First-principles data

With HSE06, we obtain for a neutral Cd vacancy in CdHgSeTe (space group R3m) (28-atom cell, from the pure elements) (remark: doubtful: it includes the strain energy of another functional's geometry) a defect formation enthalpy ΔH$_{f}$ of 3.22 eV.
Calculations on a neutral Co vacancy (14-fold site) in Fe4Co3Ni (space group Pmmm) (32-atom cell, from the pure elements) with N12 (remark: doubtful: it includes the strain energy of another functional's geometry) yield a defect formation enthalpy ΔH$_{f}$ of 1.90 eV.
Calculations on a neutral Sc-on-Al antisite in ScFe2Al4 (space group I4/mmm) (28-atom cell, from the pure elements) with MACE-MPA-0 (machine-learned potential) yield a defect formation enthalpy ΔH$_{f}$ of 1.07 eV.
Calculations on a neutral Ag-on-Al antisite (AgAl) (next to 8 Al and 4 Ti) in TiAgCuAl$_{9}$ (space group P4mm) (24-atom supercell, referenced to the pure elements) with LDA (remark: doubtful: it includes the strain energy of another functional's geometry) yield a defect formation enthalpy ΔH$_{f}$ of 0.46 eV.
Calculations on a neutral lattice vacancy (VSi) (site 3 of 7) in Si (space group P222$_{1}$) (72-atom supercell, referenced to the pure elements) with SevenNet-l3i5 (machine-learned potential) yield a defect formation enthalpy ΔH$_{f}$ of 2.21 eV.
Calculations on a neutral Nb-on-Al antisite (NbAl) in Nb$_{8}$Al (space group Fmmm) (36-atom host supercell, Al-rich regime) with r2SCAN yield a defect formation enthalpy ΔH$_{f}$ of 0.53 eV.
Calculations on a neutral Ta-on-Nb antisite (TaNb) in Ta$_{2}$NbSb (space group P4$_{2}$/mmc) (32-atom supercell, referenced to the pure elements) with r2SCAN yield a defect formation enthalpy ΔH$_{f}$ of 0.28 eV.
With SevenNet-l3i5 (machine-learned potential), we obtain for a neutral Si vacancy (site 2 of 2) in Ti2Mo8Ge3Si3 (space group P1) (32-atom cell, from the pure elements) a defect formation enthalpy ΔH$_{f}$ of 2.87 eV.
Calculations on a neutral vacancy on the Cu sublattice (VCu) (site 1 of 2) in Cu$_{3}$SbTe$_{4}$ (space group I-42m) (40-atom supercell, referenced to the pure elements) with HSE06 (remark: doubtful: it includes the strain energy of another functional's geometry) yield a defect formation enthalpy ΔH$_{f}$ of 0.77 eV.
Calculations on a neutral Nb vacancy in Nb2F5 (space group Im-3m) (42-atom cell, Nb-rich) with AM05 (remark: doubtful: it includes the strain energy of another functional's geometry) yield a defect formation enthalpy ΔH$_{f}$ of 3.97 eV.
Calculations on a neutral In-on-Nb antisite (InNb) in NbMn$_{4}$In (space group F-43m) (24-atom supercell, referenced to the pure elements) with PBEsol yield a defect formation enthalpy ΔH$_{f}$ of 2.34 eV.
Calculations on neutral interstitial Cu (Cu$_{i}$) in AgSe$_{2}$O$_{5}$ (space group P-1) (32-atom supercell, referenced to the pure elements) with rVV10 (remark: doubtful: a label or description may not fit the structure that was computed) yield a defect formation enthalpy ΔH$_{f}$ of -0.35 eV.
With MACE-MPA-0+D3(BJ) (machine-learned potential), we obtain for a neutral vacancy on the O sublattice (VO) (next to 1 Si and 2 Sn) in HfSn$_{2}$SiO$_{8}$ (space group Immm) (24-atom supercell, referenced to the pure elements) (remark: doubtful) a defect formation enthalpy ΔH$_{f}$ of 4.22 eV.
With MACE-MPA-0 (machine-learned potential), we obtain for a neutral vacancy on the Ga sublattice (VGa) (12-fold site) in CaPdGa$_{11}$ (space group P-1) (26-atom supercell, referenced to the pure elements) a defect formation enthalpy ΔH$_{f}$ of -0.05 eV.
Calculations on the neutral Sn self-interstitial (Sn$_{i}$) in Sn$_{3}$Sb$_{4}$ (space group P-43m) (28-atom host supercell, Sb-rich regime) with PET-OMat-S+D3(BJ) (machine-learned potential) yield a defect formation enthalpy ΔH$_{f}$ of 0.13 eV.
With optB88-vdW, we obtain for a neutral Cu interstitial in rock-salt AgBr (space group Fm-3m) (32-atom cell, Br-rich) (remark: doubtful: it includes the strain energy of another functional's geometry) a defect formation enthalpy ΔH$_{f}$ of 1.57 eV.
With PBEsol, we obtain for a neutral vacancy on the Se sublattice (VSe) (site 4 of 6) in MgZnSe$_{2}$ (space group P3m1) (36-atom supercell, referenced to the pure elements) a defect formation enthalpy ΔH$_{f}$ of 3.66 eV.
Calculations on a neutral Au vacancy in LaAuBi (space group P63/mmc) (36-atom cell, from the pure elements) with PET-OMat-S+D3(BJ) (machine-learned potential) yield a defect formation enthalpy ΔH$_{f}$ of 0.83 eV.
Calculations on a neutral vacancy on the Se sublattice (VSe) (site 2 of 2) in Cd$_{2}$ZnS$_{2}$Se (space group Cm) (24-atom supercell, referenced to the pure elements) with WC (remark: doubtful: it includes the strain energy of another functional's geometry) yield a defect formation enthalpy ΔH$_{f}$ of 2.62 eV.
With PBEsol, we obtain for a neutral Hf-on-Ir antisite in Sc2HfIr2 (space group P-3m1) (45-atom cell, from the pure elements) a defect formation enthalpy ΔH$_{f}$ of 4.42 eV.
With r2SCAN, we obtain for a neutral vacancy on the Mn sublattice (VMn) (next to 10 Mn and 2 Si) in Mn$_{8}$Si (space group I4/mmm) (27-atom host supercell, Mn-rich regime) (remark: doubtful: the cells may be in different spin or electronic states, so their differences needn't come from the stated change) a defect formation enthalpy ΔH$_{f}$ of -5.04 eV.
Calculations on a neutral vacancy on the Hf sublattice (VHf) (next to 12 Al and 4 Hf) in Hf$_{3}$WAl$_{8}$ (space group Cm) (36-atom supercell, referenced to the pure elements) with r2SCAN yield a defect formation enthalpy ΔH$_{f}$ of 3.23 eV.
With PET-OMat-S (machine-learned potential), we obtain for a neutral vacancy on the Cd sublattice (VCd) (next to 6 Te) in Pb$_{2}$CdSeTe$_{2}$ (space group C2/m) (36-atom supercell, referenced to the pure elements) a defect formation enthalpy ΔH$_{f}$ of 1.18 eV.
Calculations on a neutral Pt-on-Mg antisite (PtMg) (site 2 of 3) in Mg$_{5}$Pt$_{6}$Al (space group Immm) (24-atom supercell, referenced to the pure elements) with r2SCAN yield a defect formation enthalpy ΔH$_{f}$ of 1.49 eV.